First-principles data

crystal  symmetry  method  result
Hg2Ta3Se6  R3m, No. 160  r²SCAN+rVV10, with independent particles  k (film, λ = 193 nm) 2.02; real part of the film's complex refractive index at 193 nm 1.82; thickness giving an optical density (OD) of 3 at a wavelength of 193 nm 53 nm
Li2ScZrSb8O15N  C2, No. 5  r²SCAN+rVV10 with the gap of HSE06, with independent particles  k (film, λ = 193 nm) 1.17; real part of the film's complex refractive index at 193 nm 2.14
PrOs4B4  P4_2/n, No. 86  r²SCAN, with independent particles  k (film, λ = 193 nm) 2.13; real part of the film's complex refractive index at 193 nm 2.07; thickness giving an optical density (OD) of 3 at a wavelength of 193 nm 49 nm
NaY2RuIrH12  R3m, No. 160  r²SCAN with the gap of HSE06, with independent particles  k (film, λ = 193 nm) 0.99; real part of the film's complex refractive index at 193 nm 3.11
BaBi2O4  C2/m, No. 12  r²SCAN+rVV10 with the gap of HSE06, with independent particles  k (film, λ = 193 nm) 1.18; real part of the film's complex refractive index at 193 nm 2.22
K2NaTe2I  P6_3/mmc, No. 194  r²SCAN+rVV10 with the gap of HSE06, with independent particles  k (film, λ = 193 nm) 1.22; real part of the film's complex refractive index at 193 nm 1.88
Mg2Hg2Te3I2  P-3m1  r²SCAN+rVV10, with independent particles  k (film, λ = 193 nm) 1.92; real part of the film's complex refractive index at 193 nm 1.92
Bi2S3  Pnma, No. 62  r²SCAN with the gap of HSE06, with independent particles  k (film, λ = 193 nm) 2.33; real part of the film's complex refractive index at 193 nm 1.13
SrLaNiH5  P2_1/c, No. 14  r²SCAN with the gap of HSE06, with independent particles  k (film, λ = 193 nm) 1.19; real part of the film's complex refractive index at 193 nm 2.02
PrIr2Si2  I4/mmm, No. 139  r²SCAN, with independent particles  k (film, λ = 193 nm) 2.02; real part of the film's complex refractive index at 193 nm 2.11; thickness giving an optical density (OD) of 3 at a wavelength of 193 nm 52 nm
Li2Ba6AgRe3N12  P2_1/m, No. 11  r²SCAN with the gap of HSE06, with independent particles  k (film, λ = 193 nm) 1.16; real part of the film's complex refractive index at 193 nm 2.23
MgHf3C2N2  R-3m, No. 166  r²SCAN, with independent particles  k (film, λ = 193 nm) 1.34; real part of the film's complex refractive index at 193 nm 2.46
Hf2B2As  R-3m, No. 166  r²SCAN, with independent particles  k (film, λ = 193 nm) 2.27; real part of the film's complex refractive index at 193 nm 2.20
YAlH6  R-3m  r²SCAN with the gap of HSE06, with independent particles  k (film, λ = 193 nm) 1.78; real part of the film's complex refractive index at 193 nm 1.84
ZnTa2O6  Pbcn  r²SCAN with the gap of HSE06, with independent particles  k (film, λ = 193 nm) 1.24; real part of the film's complex refractive index at 193 nm 3.00
Cu2MgTe2  R-3m  r²SCAN with the gap of HSE06, with independent particles  k (film, λ = 193 nm) 2.29; real part of the film's complex refractive index at 193 nm 2.28
Ir6Ga2B  I4/m, No. 87  r²SCAN+rVV10, with independent particles  k (film, λ = 193 nm) 2.04; real part of the film's complex refractive index at 193 nm 1.85; thickness giving an optical density (OD) of 3 at a wavelength of 193 nm 52 nm
Co2AlSi2  P-4c2, No. 116  r²SCAN, with independent particles  k (film, λ = 193 nm) 2.96; real part of the film's complex refractive index at 193 nm 1.63; thickness giving an optical density (OD) of 3 at a wavelength of 193 nm 36 nm
zinc-blende CuCl  F-43m  r²SCAN with the gap of HSE06, with independent particles  k (film, λ = 193 nm) 0.54; real part of the film's complex refractive index at 193 nm 2.41
CaHf3C2N2  R-3m, No. 166  r²SCAN, with independent particles  k (film, λ = 193 nm) 1.40; real part of the film's complex refractive index at 193 nm 2.39
Ba5CaGa2N6  P1, No. 1  r²SCAN with the gap of HSE06, with independent particles  k (film, λ = 193 nm) 1.16; real part of the film's complex refractive index at 193 nm 2.01
MnRuAl3  P3m1, No. 156  r²SCAN, with independent particles  k (film, λ = 193 nm) 2.33; real part of the film's complex refractive index at 193 nm 1.78; thickness giving an optical density (OD) of 3 at a wavelength of 193 nm 46 nm
CaAl2C2  P6_3/mmc, No. 194  r²SCAN with the gap of HSE06, with independent particles  k (film, λ = 193 nm) 1.72; real part of the film's complex refractive index at 193 nm 2.98
Bi3Mg2Sb3O14  P1, No. 1  r²SCAN with the gap of HSE06, with independent particles  k (film, λ = 193 nm) 0.94; real part of the film's complex refractive index at 193 nm 2.70